Simulation summary

the isolated neutral N–Zn diatomic system (lowest electronic state found, relative to the separate atoms) was studied in scalar-relativistic CCSD(T) (remark: not checked against measurements), where its E_int at R = 1.8 Å equals 0.269 eV and its E_int at R = 2 Å equals 0.024 eV. Within harmonic transition-state theory on rev-vdW-DF2, the reaction CCH2CHC* + O* → CCHCHC* + OH* on the Rh(211) surface (remark: this method missed its lab check on barriers) is found to have a log10 k_fwd (s⁻¹ per site, unit coverages) at 200 °C of 4.7, a log10 k_fwd (s⁻¹ per site, unit coverages) at 300 °C of 6.2, a log10 k_fwd (s⁻¹ per site, unit coverages) at 400 °C of 7.2 and a 300 °C reverse rate constant per site at unit coverages, log10(k/s⁻¹) of 2.0. gaseous ZrCl3⁺ (singlet, cation of: zirconium trichloride) was studied in ωB97X-D3(BJ), where its central atom–ligand distance d(Zr–Cl) equals 2.249 Å and its Cl-Zr-Cl bond angle equals 110 degrees. Within LAK on r²SCAN geometries, nitrogen-doped SiGe (F-43m) with a dopant concentration of 2.2×10²⁰ atoms/cm³ (0.926% of the silicon replaced) (ordered alloy, periodic array of neutral dopants, at the undoped r2SCAN lattice, no spin-orbit coupling) (remark: not checked against measurements; one dopant per cell can't show mixed charge states) is found to have a ratio of free-carrier concentration in the host bands to dopant concentration of 0.00. the gas-phase dissociation HfEt(NMe2)3⁻ → HfEt(NMe2)2⁻ + NMe2 was studied in ωB97M-V//ωB97X-D3(BJ) (remark: not checked against measurements; the ion is at best metastable), where its dissociation energy D_0 equals 3.39 eV. an O vacancy with added N near the interface of amorphous Al2O3 on amorphous InGaZnO4 (0.6 Å into the amorphous Al2O3 from interface 1) was studied in HSE06 (remark: one site in one model; this method missed its lab check), where its isotropic hyperfine coupling constant A_iso of the 14N nucleus with the most spin density, charge state +2 equals 35.5 MHz. the reaction CH2CH* → CH2C* + H* on Si-terminated tetragonal MoSi2(112) was studied in optB88-vdW//rev-vdW-DF2 (remark: the same calculation in rev-vdW-DF2 missed its lab check; the surface itself rearranges), where its barrier height from the adsorbed reactant to the transition state equals 1.14 eV. An O interstitial (O_{i}) in zinc-blende aluminum arsenide (in the lowest form on its migration path) was studied in PBEsol (remark: a rival form or path lies close; not checked against measurements), where its isotropic elastic dipole in charge state -2 with the Fermi level at the VBM (positive for lattice expansion) equals 0.5 eV. gaseous TiOF2⁺ (doublet, cation of: difluorooxotitanium) was studied in ωB97X-D3(BJ), where its Ti–O interatomic distance equals 1.769 Å, its central atom–ligand distance d(Ti–F) equals 1.696 Å, its F-Ti-F bond angle equals 120 degrees and its F-Ti-O bond angle equals 112 degrees. Within LC-ωPBE-D3(BJ)/SMD//B3LYP-D4, water-induced Ge–Si bond scission in aqueous GeH(OH)2-SiH3 (a molecular model of SiGe) (3 further explicit waters, in pure water, direct path with no adduct) (remark: this method missed its lab check; ωB97M-V's barriers for Ge and SiGe are far above those from measured etch rates) is found to have a maximum Gibbs energy rise from the reactants or any minimum to a later transition state at 25 °C of 176.5 kJ/mol and a base-10 logarithm of the per-bond Eyring rate (s⁻¹) in neat water at 25 °C of -18.1. a Pca2_1 HfO2 (111) slab in vacuum (5 cation layers) (polar axis c, with 4 × (O replaced by NH) on each face per 45 Å² cell) was studied in one-shot HSE06 on r²SCAN+rVV10 orbitals and geometries (remark: this method missed its lab check; sensitive to the arrangement of H; the k-mesh can miss a band edge), where its ionisation energy I from bulk Ev at the surface with positive bound charge equals 5.55 eV and its IP (bulk VBM, P⁻ surface) equals 7.17 eV. Within ωB97M-V/SMD//B3LYP-D4, the aqueous cleavage of the Si-O bond of Si(OSiH3)2(SiH3)-OSiH3 (a cluster model of silicon's native oxide) by water (3 further explicit waters, in pure water, associative path) (remark: this method missed its lab check) is found to have a maximum Gibbs energy rise from the reactants or any minimum to a later transition state at 25 °C of 96.6 kJ/mol and a base-10 logarithm of the per-bond Eyring rate (s⁻¹) in neat water at 25 °C of -4.1.